According to DFT-PBEsol, Cu₂KSiS₂F₃ (P4̄, no. 81) (element: Si) (remark: with PBEsol standing in) has a mean shielding of ²⁹Si of 359 ppm.

According to DFT-r2SCAN, BiHf₂N (P6₃/mmc, no. 194) has a density of 13.70 g/cm³, an energy above competing phases of 212 meV/atom, a cohesive energy of 5.82 eV/atom and a states at Fermi level of 0.40 per eV per atom.

At the r2SCAN+rVV10 level, the (31-1) surface of PdSeS (Cc) (remark: may be polar) shows a surface energy of 0.98 J/m2.

According to DFT-HSE06, YRb₂F₅ (Pnma, no. 62) has a theoretical band gap of 8.89 eV.